{"formula": "Mg2Pb3SnS6", "sg": "P3m1, No. 156", "case": "neutral sulfur interstitial, simulation box of 36 atoms", "xc": "PBE", "computed E_LUMO − E_HOMO [eV]": 0.026}
{"formula": "BaMg2N2", "case": "(110)-oriented film, ≈11-Å-thick layer with the outermost Ba substituted by Ca, indices in the ordered crystal's lattice basis", "xc": "PBE", "average nearest-neighbor distance [Å]": 2.136, "separation of the outermost nuclei along the surface normal [Å]": 8.400, "dNN between a substituted site and the rest of the film [Å]": 2.321}
{"formula": "ordered Hf0.5Ti0.5Si2", "sg": "Amm2, No. 38", "case": "(010) slab, t_film = 5.4 Å", "xc": "RPBE", "remark": "doubtful: it includes the strain energy of another functional's geometry", "surface energy per unit area [J m⁻²]": 1.9}
{"formula": "ordered Sn0.5Ge0.5Se2", "case": "atomically thin sheet", "xc": "PBE", "computed Eg [eV]": 0.3}
{"formula": "Na4SeSO8", "sg": "F222, No. 22", "xc": "PBE", "remark": "doubtful", "hole effective mass (harmonic mean over directions) [m0]": 6.140}
{"formula": "Sc2BiO4Br", "sg": "P4/mmm", "xc": "HSEsol", "computed Eg [eV]": 3.4}
{"formula": "MgZn2SeTe2", "sg": "Imm2, No. 44", "case": "(010) slab, t_film = 6.4 Å", "xc": "PBEsol", "conduction band minimum below the vacuum level [eV]": 3.8}
{"formula": "TiSnSi2O8", "sg": "P3m1", "xc": "rigid-ion Morse (force field)", "frequency of the highest optical mode at Γ in the computed cell [cm⁻¹]": 1068}
{"formula": "Mo2CoNi", "sg": "Pmmm, No. 47", "case": "(110) slab, t_film = 6.5 Å", "xc": "PBE", "N(E) within ~0.2 eV of EF [states/eV per atom]": 1.350}
{"formula": "RuNiGe4", "sg": "R-3m, No. 166", "case": "neutral germanium-on-nickel antisite, simulation box of 24 atoms", "xc": "PBEsol", "N(E) within ~0.4 eV of EF [states/eV per atom]": 0.455}
{"formula": "HfSnSe4", "sg": "P-3m1, No. 164", "case": "neutral vacancy on the hafnium sublattice, simulation box of 24 atoms", "xc": "PBE+D3(BJ)", "computed E_LUMO − E_HOMO [eV]": 0.000}
{"formula": "TiCoSi", "sg": "Pnma, No. 62", "xc": "LDA", "mean atomic volume [Å^3/atom]": 12}
{"formula": "beta-trisilicon tetranitride", "case": "gallium on the silicon site, substituted fraction x = 1/12", "xc": "PBEsol", "unit cell dimension a [Å]": 7.682, "unit-cell edge length c [Å]": 2.929, "mean dopant-site bond length (CN = 4) [Å]": 1.871, "volumetric strain based on volume per atom [%]": 2.193}
{"formula": "cobalt monoaluminide", "sg": "P-6m2, No. 187", "case": "(11-20) slab, t_film = 4.1 Å", "xc": "PBEsol", "average nearest-neighbor distance [Å]": 2.356, "vertical distance between the film's topmost and bottommost nuclei [Å]": 2.835, "smallest interatomic separation [Å]": 2.270}
{"formula": "ordered Mg0.5Zn0.5Te", "sg": "P-4m2, No. 115", "xc": "PBE+D3", "CBM effective mass [m0]": 0.13}
{"formula": "Mn2IrPt", "sg": "C2/m, No. 12", "case": "(001) slab, t_film = 4.3 Å", "xc": "PBE", "remark": "not the ground state; doubtful: it includes the strain energy of another functional's geometry", "surface energy per unit area [J m⁻²]": 1.5}
{"formula": "Th2SiGeO8", "sg": "I-4m2, No. 119", "xc": "r2SCAN+D3(BJ)", "static dielectric constant": 13}
{"formula": "PtFeCo6", "sg": "Fm-3m, No. 225", "xc": "revPBE", "magnetic moment [μB/atom]": 1.6}
{"formula": "Fe2Pt3Ni", "sg": "P2/m, No. 10", "case": "(001) slab, t_film = 13.2 Å", "xc": "RPBE", "vacuum work function [eV]": 5.0}
{"formula": "Th2GaH4", "sg": "I4/mcm, No. 140", "case": "silicon on the gallium site, substituted fraction x = 1/6", "xc": "r2SCAN", "energy of substitution [eV]": -0.1}
{"formula": "ScInGa2O6", "sg": "R3, No. 146", "xc": "r2SCAN", "E_form [eV/atom]": -2.4}
{"formula": "Ge2S3Se", "case": "P substituting for S (site 1 of 3) in a sheet, 8.33% P", "xc": "PBEsol", "separation of the outermost nuclei along the surface normal [Å]": 3.090, "mean dopant-site bond length (CN = 3) [Å]": 2.394, "per-atom area change ΔA/A0 [%]": -1.114}
{"formula": "In3AlPAs3", "sg": "P3m1, No. 156", "case": "neutral vacancy on the indium sublattice (site 1 of 3), simulation box of 32 atoms", "xc": "PBEsol", "remark": "doubtful: the moment doesn't fit the electron count, so bands are partly filled on this k-mesh", "net spin magnetization integrated over the cell [μB]": 0.898, "largest local magnetic moment (spin contribution) [μB]": 0.199}
{"formula": "NbMn", "case": "(010)-oriented film, approximately 11 Å thick, {110} in cubic notation, with vanadium replacing the outermost manganese", "xc": "RPBE", "N(E) within ~0.2 eV of EF [states/eV per atom]": 1.093, "DOS spin polarization near EF [%]": 20.20, "largest local magnetic moment (spin contribution) [μB]": 2.059}
{"formula": "AsP3", "sg": "R-3m, No. 166", "xc": "r2SCAN+D3(BJ)", "mean atomic volume [Å^3/atom]": 18}
{"formula": "Si2CGe", "sg": "R3m, No. 160", "case": "neutral germanium interstitial, 28-atom simulation cell, with respect to the elemental phases", "xc": "AM05", "remark": "doubtful: it includes the strain energy of another functional's geometry", "formation enthalpy [eV]": 0.3}
{"formula": "tungsten(IV) sulfide", "case": "atomically thin sheet", "xc": "PBEsol", "conduction band minimum below the vacuum level [eV]": 3.9}
{"formula": "ordered Mg0.5Zn0.5O", "sg": "P3m1, No. 156", "case": "(11-20) slab, t_film = 9.9 Å", "xc": "PBE", "E_vac − E_VBM [eV]": 5.8}
{"formula": "marcasite iron ditelluride", "case": "(010) slab, t_film = 15.6 Å", "expt.": "bulk FeTe2 (Pnnm): band gap 0.92 eV (thermal gap)", "xc": "PBE", "remark": "doubtful", "computed Eg [eV]": 0.0}
{"formula": "Hf2CN", "sg": "R-3m, No. 166", "case": "neutral carbon-on-nitrogen antisite, 28-atom simulation cell, with respect to the elemental phases", "xc": "AM05", "remark": "doubtful: it includes the strain energy of another functional's geometry", "formation enthalpy [eV]": 1.6}
{"formula": "PtSeTe", "sg": "P3m1", "case": "(11-20) surface, 7.8 Å film", "xc": "PBEsol", "N(E) within ~0.2 eV of EF [states/eV per atom]": 0.663}
{"formula": "Ag4In3Sn", "sg": "Pmm2, No. 25", "xc": "PET-OMat-S (machine-learned potential)", "frequency of the highest optical mode at Γ in the computed cell [cm⁻¹]": 137.5}